DFT results

- Bi2ScEr(10-10) (P-3m1, trigonal): DFT (r2SCAN) (remark: on (10−10), N next to Er and Sc, H to Bi) energy of NH3's fragments side by side in r2SCAN -1.28 eV
- PtIrGe2 (Pmn2_1, orthorhombic): DFT (r2SCAN) energy of formation -0.45 eV per atom
- AlNaTe2 (I4/mcm, tetragonal): DFT (r2SCAN) net moment 0.00 μB per atom
- ZnCu2SrSe3 (Pnma, orthorhombic): DFT (r2SCAN) energy of formation -0.88 eV per atom
- ThMn2Pt3Sb3 (Imm2), (100) surface: DFT (r2SCAN) surface energy 0.97 J/m²
- CoVB (Pnma, orthorhombic): DFT-PBEsol computed band gap 0.00 eV
- Sr2LaCu2ZnSi3 (Cmcm), (001) surface: DFT (LDA) surface energy 1.26 J/m²
- Ag12RhWO8(PO4)2 (F23): DFT (r2SCAN) energy of formation -0.92 eV per atom
- CaHfO3 (calcium hafnate) (R3c, rhombohedral), chlorine in an interstitial position: r2SCAN, against HSE06's band edges defect's donor level, below the conduction-band bottom 4.21 eV, defect's acceptor level, above the valence-band top 2.18 eV, defect's deepest level, from the nearer band edge 2.18 eV
- BaTa2O6 (barium metatantalate) (P6_3/mcm, hexagonal): DFT (r2SCAN) static permittivity 14.4 [observed: BaTa2O6 (phase not stated): static permittivity = 22 (film, sputtered)]
- Mn8Co13As8 (I-4m2): DFT (r2SCAN) bulk modulus 179 GPa
- GaNiCo6Lu4 (R-3m, rhombohedral): DFT (r2SCAN) (remark: the magnetic order is undecided) net moment 0.00 μB per atom